First-principles data

Calculations on In4AlP4Sb (I-4) with PBEsol yield a calculated VBM–CBM gap of 0.76 eV.
With PBEsol, we obtain for a N-on-O substitution (next to 1 Mo) in ordered W₀.₅Mo₀.₅O₃ (P4/n, No. 85) (8.33% N) a unit-cell edge length a of 5.325 angstrom, a cell length c of 7.937 angstrom, an average nearest-neighbor distance at the doped site of 1.749 angstrom and a change in average atomic volume of 4.411 %.
Calculations on the (1 1 0) face of BN (F4̄3m, No. 216) (7.6 Å film) with PBEsol yield a surface energy per unit area of 3.15 J m⁻².
Calculations on the (1 1 0) face of Ni₂MnIn (Fm3̄m, No. 225) (6.4 Å film) with LDA yield an electron work function of 4.61 eV.